{"compound": "Sn2CdS3", "space_group": "P-3m1", "method": "DFT-PBE", "density ρ [g cm⁻³]": 5.216, "mean nearest-neighbour distance [Å]": 2.849, "cell parameter a [Å]": 4.073, "lattice parameter c [Å]": 9.883, "⟨d_NN⟩ (Cd site, 6-fold coordination) [Å]": 2.788}
{"compound": "InBiPBr", "system": "nanosheet, with the lattice vectors of InBiPCl", "method": "DFT-PBEsol", "mean nearest-neighbour distance [Å]": 2.796, "thickness between the outermost atoms [Å]": 4.926, "⟨d_NN⟩ (Br site, 3-fold coordination) [Å]": 2.877}
{"compound": "CdZnSSe", "space_group": "No. 156", "system": "(0001) biaxial strain, ε_∥ = -2.25%, ε_⊥ = 0", "method": "PET-OMat-S (machine-learned potential)", "remark": "without LO-TO splitting", "ω_max(Γ) [1/cm]": 274}
{"compound": "MgZnSiO4", "space_group": "I212121", "system": "+3% shear strain between [010] and [100]", "method": "DFT-PBEsol", "ΔE vs. the undeformed cell [meV per atom]": 1.991, "shear stress [GPa]": 1.876}
{"compound": "Sr2GaNbO6", "space_group": "No. 123", "system": "with the lattice vectors of Sr2ScNbO6", "method": "DFT-PBEsol", "mean nearest-neighbour distance [Å]": 2.131, "⟨d_NN⟩ (Ga site, 6-fold coordination) [Å]": 2.040}
{"compound": "L1₀-ordered AuAg", "system": "[100] axis strained uniaxially by +1.5%", "method": "DFT (LDA)", "calculated bandgap energy [eV]": 0.0}
{"compound": "ZrHfSiGe", "space_group": "No. 25", "system": "with the lattice vectors of ZrVSiGe", "method": "DFT (LDA)", "density of electronic states g(E) within roughly 0.2 eV on either side of the Fermi level [states/eV per atom]": 0.325}
{"compound": "WGeSiO6", "space_group": "P2", "method": "DFT-PBE", "shortest Si nearest-neighbour distance [Å]": 1.637, "longest center-to-vertex distance in the Si coordination polyhedron [Å]": 1.642}
{"compound": "Zr3Ti5Si8", "space_group": "No. 25", "system": "pressurized to 2 GPa", "method": "DFT-PBE", "cell volume per atom [A^3/atom]": 16}
{"compound": "Hf3ZrO8", "space_group": "P1", "system": "+0.75% shear strain between [010] and [001]", "method": "DFT-PBEsol", "remark": "doubtful", "direction-averaged hole mass m_h (harmonic mean) [mₑ]": 2.646}
{"compound": "Ge2As2Te5", "space_group": "No. 164", "system": "-0.8% biaxial strain parallel to (0001)", "method": "rSCAN", "remark": "doubtful: the gap is so narrow that the bands may be inverted", "average electron effective mass [mₑ]": 0.06}
{"compound": "Al3P2As", "space_group": "No. 156", "method": "DFT (LDA)", "elastic stiffness c33 [GPa]": 165.3, "elastic stiffness c44 [GPa]": 41.39}
{"compound": "TiSi2C3", "space_group": "No. 156", "system": "(0001) biaxial strain, ε_∥ = -2.25%, ε_⊥ = 0", "method": "DFT-PBEsol", "mean nearest-neighbour distance [Å]": 1.885, "shortest Ti nearest-neighbour distance [Å]": 1.947, "longest center-to-vertex distance in the Ti coordination polyhedron [Å]": 2.056}
{"compound": "ZrSnSe4", "system": "sheet, +1.2% biaxial strain in its plane", "method": "DFT-PBEsol", "remark": "without LO-TO splitting", "ω_max(Γ) [1/cm]": 237}
{"compound": "TaMoS4", "space_group": "No. 187", "system": "-1% biaxial strain parallel to (0001)", "method": "revPBE+SOC", "density of electronic states g(E) within roughly 0.2 eV on either side of the Fermi level [states/eV per atom]": 0.366}
{"compound": "beta-germanium tetrabromide", "system": "pressurized to 1 GPa", "method": "rev-vdW-DF2", "remark": "doubtful", "direction-averaged hole mass m_h (harmonic mean) [mₑ]": 1.795}